Calculated properties

DFT (r2SCAN) run on β-Ga₂O₃(001)/GdB₂ interface finished: interface energy per unit area = -2.80 J/m2